Simulation summary

Within r2SCAN, a (100) slab of tetragonal LaNiBN [P4/nmm] (film thickness 3.7 Å) (remark: doubtful: it includes the strain energy of another functional's geometry) is found to have a surface energy γ of 1.58 J m-2. monoclinic ordered In0.5Al0.25Ga0.25P0.5As0.5 [Pm] was studied in SevenNet-0 (machine-learned potential), where its atomic volume equals 24.7 Å³/atom. A (100) slab of monoclinic AlBP2 [C2/m] (film thickness 11.8 Å) was studied in PBE, where its surface energy γ equals 0.71 J m-2. Within PET-OMat-S (machine-learned potential), a sheet of Sb2STe2 is found to have a largest normal-mode wavenumber at the simulation cell's Brillouin-zone center of 209.4 1/cm.